DFT results

Crystal; Case; Functional; Remark; Result
bare Cu(100); ordered monolayer of the phosphonic acid C12H11O3P (R-PO(OH)2 → RPO3H* + ½ H2, R = biphenyl-4-yl); r2SCAN+rVV10 on rev-vdW-DF2 geometries; "not checked against measurements; a small difference, which magnifies errors; at one density or more, a proton has passed between the heads, so the equation gives their average form"; ΔE_rxn per additional molecule for a coverage change from 4.51 to 5.26 nm⁻² (exothermic if negative) -0.8 eV
pristine (0001) face of the α polymorph of Al2O3; ordered monolayer of the phosphonic acid C18H39O3P (R-PO(OH)2 → RPO3H* + H*, R = octadecyl, H* on a surface anion); BEEF-vdW on rev-vdW-DF2 geometries; "not checked against measurements; a small difference, which magnifies errors; at one density or more, protons moved, so the layer isn't quite the equation's product; at one density or more, includes a rearrangement of the surface"; "ΔE_rxn per additional molecule for a coverage change from 2.56 to 3.41 nm⁻² (exothermic if negative) -2.5 eV; ΔE_rxn per additional molecule for a coverage change from 3.41 to 5.11 nm⁻² (exothermic if negative) -2.2 eV"
bare W(110) substrate; ordered monolayer of the alkyne C8H6 (R-C≡CH → RCC* + ½ H2, R = phenyl); r2SCAN+rVV10 on rev-vdW-DF2 geometries; "not checked against measurements; a small difference, which magnifies errors"; "ΔE_rxn per additional molecule for a coverage change from 3.54 to 4.04 nm⁻² (exothermic if negative) -3.9 eV; ΔE_rxn per additional molecule for a coverage change from 4.04 to 4.72 nm⁻² (exothermic if negative) -3.7 eV"
adsorbate-free monoclinic HfO2(001) surface; ordered monolayer of the phosphonic acid C6H7O3P (R-PO(OH)2 → RPO3H* + H*, R = phenyl, H* on a surface anion); rev-vdW-DF2; "not checked against measurements; a small difference, which magnifies errors; at one density or more, includes a rearrangement of the surface; at one density or more, protons moved, so the layer isn't quite the equation's product"; ΔE_rxn per additional molecule for a coverage change from 2.53 to 3.79 nm⁻² (exothermic if negative) -2.9 eV
clean ruthenium (0001) surface; inhibitor layer of hexafluoroacetylacetone (enol) (bound by Hhfac → C5HO2F6* + ½ H2), cell footprint 1.57 nm²; rev-vdW-DF2//r2SCAN+rVV10; r2SCAN+rVV10 missed its lab check on layers' densities and losses; "coverage-dependent reaction energy per added molecule (0 to 0.6 molecules per nm²) -2.00 eV; coverage-dependent reaction energy per added molecule (0.6 to 1.3 molecules per nm²) -2.08 eV; coverage-dependent reaction energy per added molecule (1.3 to 1.9 molecules per nm²) -1.81 eV; coverage-dependent reaction energy per added molecule (1.9 to 2.5 molecules per nm²) -0.73 eV; coverage-dependent reaction energy per added molecule (2.5 to 3.2 molecules per nm²) 1.12 eV"
clean molybdenum (110) surface; inhibitor layer of pyrrole (bound by pyrrole → C4H4N* + ½ H2), cell footprint 1.54 nm²; rev-vdW-DF2//r2SCAN+rVV10; r2SCAN+rVV10 missed its lab check on layers' densities and losses; "coverage-dependent reaction energy per added molecule (0 to 0.7 molecules per nm²) -1.95 eV; coverage-dependent reaction energy per added molecule (0.7 to 1.3 molecules per nm²) -2.00 eV; coverage-dependent reaction energy per added molecule (1.3 to 2 molecules per nm²) -2.05 eV; coverage-dependent reaction energy per added molecule (2 to 2.6 molecules per nm²) -1.91 eV; coverage-dependent reaction energy per added molecule (2.6 to 3.3 molecules per nm²) -1.24 eV; coverage-dependent reaction energy per added molecule (3.3 to 3.9 molecules per nm²) -0.46 eV"
methylated a-SiO2 slab modeling SiOCH, bearing 2.8 Si-CH3 groups and 1.4 OH groups per nm²; inhibitor layer of CF3COOH (bound by CF3COOH + OH* → C2O2F3* + H2O), cell footprint 1.45 nm²; rev-vdW-DF2//r2SCAN+rVV10; "r2SCAN+rVV10 missed its lab check on layers' densities and losses; another form might fill its gaps; one patch of a glass that a learned potential made; the slab may have a lower form; this layer may not form"; "coverage-dependent reaction energy per added molecule (0 to 0.7 molecules per nm²) 0.03 eV; coverage-dependent reaction energy per added molecule (0.7 to 1.4 molecules per nm²) 0.91 eV"
bare TiN(100); ordered monolayer of the amine C6H7N (R-NH2 → RNH2*, R = phenyl); r2SCAN+rVV10 on rev-vdW-DF2 geometries; "not checked against measurements; a small difference, which magnifies errors"; "ΔE_rxn per additional molecule for a coverage change from 3.20 to 3.74 nm⁻² (exothermic if negative) -0.6 eV; ΔE_rxn per additional molecule for a coverage change from 3.74 to 4.48 nm⁻² (exothermic if negative) -0.8 eV"